First-principles data

When a surface Co atom (bonded to 9 Co, and to O and C of the adsorbate; 0.1 Å above the adsorbate-free surface's top heavy atom; one of 2 alike) beside the adsorbed product of the step Ru(dmbd)(CO)3 → Ru(dmbd)(CO)2* + CO* (dmbd = 2,3-dimethylbutadiene) on bare Co(0001) slab (surface coverage 1.19 nm⁻²) is calculated with r2SCAN+rVV10 (remark: the product may have lower forms), the shortest Co-Co bond distance is 2.41 angstrom, the longest Co–Co bond is 2.51 angstrom, the substrate–adsorbate bond distance d(Co–O) is 2.12 angstrom and the substrate–adsorbate bond distance d(Co–C) is 2.15 angstrom. When an O atom (bonded to 1 In and 3 Zn; 3.76 Å from the defect) at an O vacancy (charge 0; the missing O was bonded to 3 In; nearest metals In at 1.8 Å, In at 1.9 Å, In at 2.3 Å, Zn at 3.1 Å and Zn at 3.2 Å) in amorphous indium-zinc oxide (1:5 In:Zn) is calculated with r²SCAN (remark: such values missed their lab check; a learned potential made the glass), the oxygen-17 quadrupolar coupling C_Q is -2.35 MHz and the quadrupolar asymmetry parameter ηQ is 0.29.